According to CHGNet 0.3.0 (machine-learned potential), Ga5PAs4 in R3m, #160 (+2% biaxial strain in the (0001) plane, other dimensions held) has an energy relative to the unstrained cell of 5.111 meV/atom and a mean in-plane stress, positive in tension of 1.593 GPa.
At the DFT (PBE) level, Mg8S7Se in P3m1 (+1% uniaxial strain along [1-100]) shows an energy relative to the unstrained cell of 0.397 meV/atom and a uniaxial stress, positive in tension of 0.550 GPa.
At the CHGNet 0.3.0 (machine-learned potential) level, SrAg2Hg in Cmcm (+2.4% uniaxial strain along [001]) shows an energy relative to the unstrained cell of 0.872 meV/atom and a uniaxial stress, positive in tension of 0.458 GPa.
According to MACE-MPA-0 (machine-learned potential), NiAs-type molybdenum mononitride (+3% uniaxial strain along [11-20], other dimensions held) has an energy relative to the unstrained cell of 16.46 meV/atom and a uniaxial stress, positive in tension of 16.65 GPa.
According to MACE-MPA-0 (machine-learned potential), NbTaLi2O6 in R3, #146 (+1.5% biaxial strain in the (10-10) plane) has an energy relative to the unstrained cell of 2.142 meV/atom and a mean in-plane stress, positive in tension of 1.857 GPa.
According to PET-MAD-S 1.6 (machine-learned potential), Al2Ga3As4Sb in R3m, #160 (+0.8% biaxial strain in the (0001) plane) has an energy relative to the unstrained cell of 1.267 meV/atom and a mean in-plane stress, positive in tension of 1.054 GPa.
According to DFT (PBEsol), theta-alumina (-3% biaxial strain in the (001) plane, other dimensions held) (remark: doubtful) has an energy relative to the unstrained cell of 25.04 meV/atom.
According to MACE-MPA-0 (machine-learned potential), Ti3Hf4N7 in R-3m, #166 (+3% uniaxial strain along [0001]) has an energy relative to the unstrained cell of 9.496 meV/atom and a uniaxial stress, positive in tension of 9.398 GPa.
At the SevenNet-l3i5 (machine-learned potential) level, Sn2Cs2Cl3Br3 in P4mm, #99 (+1.6% uniaxial strain along [100], other dimensions held) shows an energy relative to the unstrained cell of 1.280 meV/atom and a uniaxial stress, positive in tension of 0.654 GPa.
At the r2SCAN+SOC level, CdHgSTe in P3m1 (-0.5% uniaxial strain along [0001]) shows an energy relative to the unstrained cell of 0.155 meV/atom and a uniaxial stress, positive in tension of -0.319 GPa.
According to rigid-ion Morse (force field), tetragonal barium titanate in P4mm, #99 (-0.75% biaxial strain in the (100) plane) (remark: doubtful) has an energy relative to the unstrained cell of 0.959 meV/atom and a mean in-plane stress, positive in tension of -1.622 GPa.
According to GFN1-xTB (tight binding), a freestanding sheet of PtZrS4 (+1.6% uniaxial strain along a shortest lattice vector) has an energy relative to the unstrained cell of 1.611 meV/atom and a uniaxial stress, positive in tension of 0.861 N/m.
According to DFT (PBE), AlGaP2 in P-4m2, #115 (+1% biaxial strain in the (001) plane) has an energy relative to the unstrained cell of 1.600 meV/atom and a mean in-plane stress, positive in tension of 1.274 GPa.
At the PET-OMat-S (machine-learned potential) level, Mo2TaCN2 in Cm, #8 (-1.6% biaxial strain in the (100) plane) shows an energy relative to the unstrained cell of 12.47 meV/atom and a mean in-plane stress, positive in tension of -12.05 GPa.
According to rigid-ion Morse (force field), CoNiO2 in R-3m (+0.75% uniaxial strain along [0001]) (remark: doubtful: it relaxed to a cell whose proportions differ from the given one's by over 8%) has an energy relative to the unstrained cell of 0.455 meV/atom and a uniaxial stress, positive in tension of 2.087 GPa.
According to SevenNet-l3i5 (machine-learned potential), TiTa2C3 in P-3m1, #164 (-2.25% biaxial strain in the (11-20) plane, other dimensions held) has an energy relative to the unstrained cell of 24.83 meV/atom and a mean in-plane stress, positive in tension of -16.97 GPa.